{"compound": "CaRuCuSi2", "space_group": "I-4m2", "system": "(100) surface, 11.9 Å film", "method": "HSE06", "DOS near E_F (about ±0.2 eV) [states/eV per atom]": 0.370}